DFT results

splitting of SiHCH<sub>3</sub>* into co-products CH<sub>3</sub>* and SiH* on the (0001) face of ruthenium / harmonic transition-state theory on optB88-vdW//rev-vdW-DF2 (remark: the same calculation in rev-vdW-DF2 missed its lab check on barriers; the barrier may be far too high, as the path may not begin at the reactant's lowest pose) / log₁₀(k_−1/s⁻¹), reverse step, per site with θ = 1 for each reacting adsorbate, T = 300 °C: 7.1
reaction MoHCp(CO)* → MoCp(CO)* + H* on Mo(110) / harmonic transition-state theory on optB88-vdW//rev-vdW-DF2 (remark: the same calculation in rev-vdW-DF2 missed its lab check on barriers; close to its periodic image, so may depend on the cell's size) / log₁₀(k_−1/s⁻¹), reverse step, per site with θ = 1 for each reacting adsorbate, T = 300 °C: 11.9
reaction SiH3SiH2* → SiH3* + SiH2* on Mo/Si-terminated tetragonal MoSi2(110) / harmonic transition-state theory on rev-vdW-DF2 (remark: this method missed its lab check on barriers) / log₁₀(k_−1/s⁻¹), reverse step, per site with θ = 1 for each reacting adsorbate, T = 300 °C: 8.6